ordered Zr0.25Ti0.75O2 in P-4m2, under biaxial strain of +2.4% in the (001) plane; PBE; strain normal to the (001) plane -2.925 %
HfZrSiGeO8 in I-4m2, +3.6% biaxial strain in the (001) plane; PBE; strain normal to the (001) plane -2.004 %
Bi4MnHfCa2 in P-4m2, under biaxial strain of -0.75% in the (001) plane; PBEsol; strain normal to the (001) plane 0.736 %
copper monoxide (CuO) in P4_2/mmc, under biaxial strain of +2.4% in the (001) plane; PBEsol; strain normal to the (001) plane -1.791 %
HfTiVN3 in I4mm, -2.4% biaxial strain in the (001) plane; PBEsol; strain normal to the (001) plane 1.147 %
P-aurous bromide, under biaxial strain of -2.4% in the (001) plane; PBE+D3(BJ); strain normal to the (001) plane 3.043 %
tetragonal dimolybdenum nitride, under biaxial strain of -1.5% in the (001) plane; PBEsol; strain normal to the (001) plane 1.517 %
tetragonal strontium titanium trioxide in I4/mcm, under biaxial strain of -3.6% in the (001) plane; PBE; strain normal to the (001) plane 2.966 %
MoCSi in I4mm, under biaxial strain of +0.8% in the (001) plane; PBEsol; strain normal to the (001) plane -0.292 %
PdCoFe2 in P4/mmm, under biaxial strain of -0.5% in the (001) plane; PBEsol; strain normal to the (001) plane 0.641 %
SrNb2O6 in P4/mmm, +0.75% biaxial strain in the (001) plane; PBEsol; strain normal to the (001) plane -0.395 %
Sn5MgO6 in P4mm, under biaxial strain of -1.2% in the (001) plane; PBE+D3(BJ); strain normal to the (001) plane 1.192 %
Ruddlesden-Popper MnSr2O4, under biaxial strain of +0.8% in the (001) plane; PBE; strain normal to the (001) plane -0.537 %
ordered Zr0.5Hf0.5O2 in P-4m2, under biaxial strain of -1% in the (001) plane; PBE; strain normal to the (001) plane 0.442 %
theta-aluminum(III) oxide, under biaxial strain of -4.5% in the (001) plane; PBEsol; strain normal to the (001) plane 3.696 %
Sr3ZrTi2O9 in P4/mmm, +1.6% biaxial strain in the (001) plane; PBE; strain normal to the (001) plane -0.823 %